Calculated properties

Compound  System  Theory  Remark  Estimated final outward KE of escaped SiH following a recoil of 9.627 eV [eV]  Estimated final outward KE of escaped SiH following a recoil of 9.929 eV [eV]
H/Si(100) at a coverage of 6.8 nm⁻² (substrate initially bare with p(2×2) buckled dimers)  recoil ejection of SiH from the surface, outward momentum normal to the surface imparted to the entire SiH moiety, attached via 3 Si–Si bonds with its Si lying 1.40 Å beneath the topmost atom, 1.18 nm² simulation cell, 0 K  r2SCAN molecular dynamics  not checked against measurements  0.01  0.47